* CdK<sub>2</sub>Cl<sub>4</sub> (I4/mmm): r2SCAN meta-GGA E<sub>f</sub> -1.8 eV/atom